crystal  space group  system  method  remark  result
Ti2TaAl3  Pmmm, #47  -  r2SCAN meta-GGA  -  ρ(300 K) 19.9 μΩ·cm
CsAuS  Cmcm, #63  -  PET-OMAD-S (machine-learned potential)  -  Voigt–Reuss–Hill shear modulus 5.74 GPa; VRH-averaged elastic modulus E 15.18 GPa; Hill-averaged Poisson ratio 0.323; polycrystalline P-wave velocity 1.883 km/s; polycrystalline transverse sound velocity 0.964 km/s; Debye temperature (elastic) 100.8 K
ScSnTe  P4/nmm, #129  under 4 GPa  r2SCAN meta-GGA  -  wavenumber of the lowest-lying optical phonon at the Brillouin zone centre (negative if imaginary) 48.84 1/cm
D019 Mg3Y  P6_3/mmc, #194  -  SCAN+rVV10  -  volume per atom 24.7 Å³/atom
SnPbAuI7  P1, #1  -  DFT-LDA  -  formation energy -0.71 eV/atom
CoNiO3  R-3, #148  -  DFT (PBEsol)  -  volume per atom 8.6 Å³/atom
MgCeSn  I4/mmm, #139  (100) biaxial strain, ε = +1%  DFT (PBEsol)  -  wavenumber of the lowest-lying optical phonon at the Brillouin zone centre (negative if imaginary) 60.14 1/cm
ordered HgS0.4Se0.2Te0.4  R3m, #160  -  DFT (PBEsol)  without LO-TO splitting  highest-frequency Γ mode without LO–TO splitting 258 1/cm
Sr2GeO4  P2_1/m, #11  -  AM05  -  calculated Eg 3.57 eV
InNbO4  I41/a  on the lattice of BiNbO4  DFT (PBEsol)  -  calculated Eg (direct) 2.155 eV
Sn2S3Te  P-3m1  -  r2SCAN meta-GGA  doubtful: it includes the strain energy of another functional's geometry  formation energy -0.39 eV/atom
ordered Sn0.2Ge0.8  Imma, #74  (100) plane strained biaxially by +2.4%, remaining dimensions unchanged  GFN1-xTB (tight binding)  -  strain energy Es 13.13 meV/atom; avg. in-plane stress (+ = tension) 3.184 GPa
IrIn2  C2/m, #12  (001) biaxial strain, ε = +4.5%  r2SCAN meta-GGA  -  lattice parameter along the a axis 10.03 Å; b-axis lattice constant 4.002 Å; cell length c 7.342 Å; mass density 11.15 g cm⁻³; mean nearest-neighbour (NN) spacing 2.726 Å; minimum distance from In to its nearest neighbors 2.747 Å
ZrSe2S6  C2/m, #12  -  PBE0+SOC  -  calculated Eg (direct) 1.853 eV
MgIn2  Cmmm, #65  -  optB88-vdW  doubtful: it includes the strain energy of another functional's geometry  formation energy -0.05 eV/atom
VPt  P4/mmm, #123  +1% [001] uniaxial strain  MEAM (force field)  -  strain energy Es 2.156 meV/atom; uniaxial stress (tension positive) 4.581 GPa
K2SCl6  C2/m, #12  -  DFT (PBEsol)  -  wavenumber of the lowest-lying optical phonon at the Brillouin zone centre (negative if imaginary) 12.61 1/cm; mean electronic dielectric constant ε∞ 3.877; orientationally averaged refractive index in the long-wavelength limit 1.969
W3SSe5  P3m1  -  GFN1-xTB (tight binding)  -  DOS near EF (about ±0.2 eV) 0.263 states/eV per atom; Voigt–Reuss–Hill shear modulus 41.80 GPa; VRH-averaged elastic modulus E 102.9 GPa; elastic stiffness c11 179.4 GPa; elastic stiffness c12 10.70 GPa; elastic stiffness c13 37.82 GPa
γ-MoC  P-6m2  +2% biaxial strain in the (0001) plane  DFT-LDA  -  wavenumber of the lowest-lying optical phonon at the Brillouin zone centre (negative if imaginary) 541.7 1/cm
Zr2RuGe  P2_1/m, #11  -  r2SCAN+rVV10  -  volume per atom 18.7 Å³/atom
Ge3Sc2Se2Te4  R3m, #160  -  rVV10  -  DOS near EF (about ±0.4 eV) 0.239 states/eV per atom
ordered Sn0.25Ge0.75S2  P1, #1  -  DFT (PBEsol)  -  effective mass of electrons 0.41 m_0
BeAgAuGeO4  I-4, #82  -  HISS+SOC  doubtful: the cell and its end members may not have kept one structure  ΔE_mix vs. I-4 BeAg2GeO4 and I-4 BeAu2GeO4 -3.819 meV/atom
ordered PbSnS1.5Te0.5  Cm, #8  -  HSE06 hybrid DFT  -  lattice parameter along the a axis 14.24 Å; b-axis lattice constant 4.251 Å; cell length c 7.508 Å; mass density 6.503 g cm⁻³; mean nearest-neighbour (NN) spacing 2.803 Å; lattice parameter β (conventional cell) 100.3 deg